Simulation summary

[DFT-HSE06] Ba2ScO4(100) [I4/mmm], film thickness 6.2 Å: work function = 4.95 eV
[r2SCAN+rVV10] Cu2MoBr6 [R-3], 2D sheet, 1L: work function = 6.00 eV
[BEEF-vdW] LiCe2O3H(100) [Immm], film thickness 3.4 Å: work function = 2.34 eV
[DFT (LDA)] AlB2, slab model of the (10-11) surface, slab thickness of about 10 Å: work function = 4.51 eV
[DFT-r2SCAN] CaRuSn [P4/nmm], (100) surface, 13.5 Å film: work function = 3.59 eV
[DFT-r2SCAN] Mg2Pd3Zn4(010) [C2/m], film thickness 7.8 Å: work function = 4.07 eV
[HISS] PtAg5, (10-10) film, about 13 Å thick ({11-20} on the underlying hexagonal axes), with Cu for the outermost Ag (remark: doubtful): work function = 4.45 eV
[DFT-r2SCAN] Ni2InSn2, slab model of the (100) surface, film thickness ca. 9 Å, Miller indices {100} in the underlying tetragonal lattice, Bi substitution at the outermost Sn positions: work function = 4.11 eV
[r2SCAN+SOC] Hf2ZrRhAu2Al3(010) [Amm2], film thickness 17.4 Å: work function = 3.70 eV
[DFT (LDA)] CuAsSe2 [Pnma], 2D sheet, 2L: work function = 4.77 eV
[DFT-r2SCAN] Ba2Al(10-10) [P-62m], film thickness 15.2 Å: work function = 2.14 eV
[r2SCAN+SOC] TaNb2Mo3(110) [P4/mmm], film thickness 9.0 Å: work function = 4.50 eV
[HISS] TaRh2(101) [I41/amd], film thickness 7.6 Å: work function = 4.26 eV
[PBEsol+SOC] U2Ir2Sn(100) [P4/mbm], film thickness 3.8 Å: work function = 3.58 eV
[r2SCAN+SOC] Y2PTe(11-20) [P63/mmc], film thickness 6.1 Å: work function = 3.26 eV
[MS-B86bl] Pt2AuGa2 [P4/mbm], (100) surface, 11.1 Å film: work function = 4.87 eV